| Formula | Symmetry | System | Theory | Remark | Result |
|---|---|---|---|---|---|
| MnCuTlSe$_2$ | I$\bar{4}$m2 | - | DFT-HSE06 | not the ground state | computed largest spacing between adjacent energy levels near the Fermi level 1.401 eV; computed gap between the highest occupied and lowest unoccupied levels 1.401 eV; highest spin magnetic moment among all atomic sites 4.478 μB |
| Al$_3$GaInN$_5$ | Cm | Si dopant on an Al site (site 2 of 3), 1 out of 9 | DFT-r2SCAN | - | substitutional energy 2.17 eV |
| AlHgZn$_2$Sr$_2$ | P$\bar{6}$m2 | - | PET-MAD-S 1.6 (machine-learned potential) | doubtful: the cell and its end members may not have kept one structure | ΔE$_{mix}$ vs. P$\bar{6}$m2 Sr$_2$Zn$_3$Al and P$\bar{6}$m2 Sr$_2$Hg$_3$Al -2.319 meV atom⁻¹ |
| HfZr2S2Se4 | Cm | - | rVV10 | - | mean atomic volume 25.0 Å³ per atom |
| PtNbHfS$_6$ | P3m1 | neutral Li in an interstitial position, 36-atom cell, chemical potentials of the pure elements | rVV10 | - | E$_{form}$ -1.88 eV |
| YScInN3 | Pmmn | (010) surface, 7.1 Å film | HISS | - | electron affinity (EA) 1.74 eV |
| WMoBaO$_6$ | P312 | - | DFT-r2SCAN | doubtful: the cell and its end members may not have kept one structure | ΔE$_{mix}$ vs. C2/m BaW$_2$O$_6$ and C2/m BaMo$_2$O$_6$ 28.78 meV atom⁻¹ |
| LaIrSiP | P4/nmm | neutral P vacancy, 32-atom cell | DFT-PBEsol | - | density of electronic states g(E) within roughly 0.4 eV on either side of the Fermi level 0.374 states/eV per atom |
| Co$_4$SrGe$_6$ | I$\bar{4}$2m | (001) face, 12.8 Å thick film | DFT-PBEsol | - | specific surface energy 1.28 J/m^2 |
| cobalt phosphoselenide | Pca2$_1$ | (010) face, 11.1 Å thick film | DFT-r2SCAN | - | specific surface energy 0.79 J/m^2 |
| AsP | P2$_1$/m | Ge dopant on an As site, 1 out of 16 | rVV10 | - | density of electronic states g(E) within roughly 0.4 eV on either side of the Fermi level 0.144 states/eV per atom |
| monoclinic indium orthovanadate | C2/m | Nb dopant on an In site (site 1 of 2), 12.5% Nb-doped | r2SCAN+rVV10 | - | M$_{tot}$ per cell 2 μB; highest spin magnetic moment among all atomic sites 0.680 μB |
| Zn$_2$CdMg$_3$S$_6$ | Cm | neutral Zn-on-Mg antisite (site 3 of 3), 36-site supercell | DFT-r2SCAN | - | average outward displacement of the defect's nearest neighbors -0.082 Å; displacement d$_{max}$ of the most displaced host atom 0.085 Å |
| MnSbS$_2$Cl | Pnma | (010) face, 5.7 Å thick film | r2SCAN+rVV10 | not the ground state | highest spin magnetic moment among all atomic sites 4.417 μB |
| Zn$_2$AgAu$_2$Sr | P$\bar{3}$m1 | (10$\bar{1}$0) face, 3.9 Å thick film | r2SCAN+SOC | doubtful: it includes the strain energy of another functional's geometry | specific surface energy 1.04 J/m^2 |
| Y$_6$N$_5$F | - | (010)-oriented film, ~10 Å thick ({110} of the parent cubic lattice) | rev-vdW-DF2 | - | density of electronic states g(E) within roughly 0.2 eV on either side of the Fermi level 0.268 states/eV per atom |
| Pt$_2$ScGe | Cmcm | - | MS1 | - | mean atomic volume 16.4 Å³ per atom |
| AlZn$_4$Pt$_2$Si | - | (11$\bar{2}$0)-oriented film, roughly 10 angstroms thick, using the ordered phase's crystallographic axes, outermost platinum atoms replaced by rhodium | DFT-HSE06 | - | computed band gap E$_g$ 0.00 eV |
| Pt$_2$YCa | P4/mmm | - | PET-OMat-S (machine-learned potential) | - | lowest q = 0 optical phonon frequency ν$_{opt}$ (minus sign if imaginary) 67.61 cm-1 |
| SrNi2Si | Pmmn | (100) surface, 6.0 Å film | DFT-PBEsol | - | density of electronic states g(E) within roughly 0.2 eV on either side of the Fermi level 0.646 states/eV per atom |
| Pt2BiSb | P-6m2 | neutral O interstitial, 32-atom cell | AM05 | - | density of electronic states g(E) within roughly 0.4 eV on either side of the Fermi level 0.490 states/eV per atom |
| TiZr$_5$HfN$_7$ | Cm | P dopant on a N site (site 2 of 7), 1 out of 21 | DFT-PBEsol | - | substitutional energy 2.65 eV |
| A15 AuV$_3$ | - | Rh dopant on a vanadium site, 1 out of 24 | DFT-PBEsol | - | density of electronic states g(E) within roughly 0.4 eV on either side of the Fermi level 1.313 states/eV per atom |
| CuNi$_2$Ti | Pmmn | (100) face, 4.2 Å thick film | DFT-HSE06 | - | electron work function 4.44 eV |